Computed values

As2S3 (diarsenic trisulfide) (Pnma) (temperature: 600, bands: hse06, doping: 21) was studied in r2SCAN's bands fitted to HSE06's (with spin-orbit coupling), where its band gap (+) or band overlap (−) of the band structure used, in HSE06 with SOC equals 1.76 eV.